r2SCAN meta-GGA run on tellurium-doped InAs (F-43m) with a dopant concentration of 5.6×10²⁰ atoms/cm³ (3.12% of the arsenic replaced), periodic array of neutral dopants, at the undoped r2SCAN+rVV10 lattice, no spin-orbit coupling (remark: not checked against measurements) finished: number of conduction electrons per impurity atom = 1
r2SCAN meta-GGA run on amorphous 3:1:2 indium-gallium-zinc oxide, Zn atom (bonded to 4 O; 3.96 Å from the defect) at an O vacancy (charge 0; the missing O was bonded to 2 In, 1 Ga and 1 Zn; nearest metals Ga at 1.5 Å, In at 1.9 Å, Zn at 2.0 Å, In at 2.6 Å and Ga at 3.0 Å) (remark: such values missed their lab check; a learned potential made the glass) finished: QCC C_Q for Zn-67 = 13.0 MHz, electric field gradient asymmetry parameter = 0.85
ωB97M-V//ωB97X-D3(BJ) run on the gas-phase dissociation MgF⁺ → Mg + F⁺ (remark: not checked against measurements) finished: dissociation energy (T = 0 K) = 13.93 eV
binary-encounter-Bethe (BEB) theory on Hartree-Fock orbitals with an ωB97M-V threshold run on gaseous Nb(NtBu)(OH), name: (tert-butylimido)(hydroxo)niobium (remark: not checked against measurements; Hartree-Fock's electronic state may differ from DFT's; a ground state's spin is unsure) finished: total EI cross section (8 eV) = 0.343 Å², total EI cross section (10 eV) = 0.936 Å², total EI cross section (12 eV) = 1.80 Å², total EI cross section (15 eV) = 3.65 Å², total EI cross section (20 eV) = 7.81 Å², total EI cross section (30 eV) = 13.7 Å²